crystal  space group  case  functional  remark  result  lab value
Y3B2  No. 166  with the lattice vectors of Y3C2  optB88-vdW  -  density of states within about 0.2 eV of the Fermi energy 1.165 states/eV per atom  -
dimagnesium titanate  No. 55  -  HSE  -  crystal density 3.754 g/cm3; average nearest-neighbor distance ⟨d_NN⟩ 1.978 Å; cell length a 5.082 Å; unit cell dimension b 9.515 Å; unit-cell edge length c 2.936 Å; min. NN distance for Ti 1.958 Å  Mg2TiO4 (cubic, Fd-3m): density = 3520 kg/m³, or 3.52 g/cm³
K6B2Sb2AsP  P1  -  r²SCAN  -  average Sb nearest-neighbor distance 2.104 Å  -
CaHfN2  No. 129  -  r²SCAN+SOC  -  computed smallest valence-to-conduction band gap at the same k-point 2.161 eV  -
iridium(VI) oxide  No. 167  -  MS-PBEl  -  computed band gap 0.00 eV  -
Ba4Cd2BiAsSb2  No. 6  -  GGA-PBEsol  without LO-TO splitting  highest-frequency Γ mode without LO–TO splitting 164 cm^-1  -
Ni2In3  No. 164  -  r²SCAN  -  cell length a 4.374 Å; unit-cell edge length c 5.310 Å; crystal density 8.718 g/cm3; average nearest-neighbor distance ⟨d_NN⟩ 2.628 Å; distance from indium to the closest atom in its first coordination shell 2.626 Å; longest center-to-vertex distance in the In coordination polyhedron 3.146 Å  a = 4.387, c = 5.295 Å (δ', D5_13)
ordered Mg0.25Cd0.25Zn0.5S  No. 111  biaxial ε_∥ = -1%, (001) plane  MS2  -  computed band gap 2.43 eV  -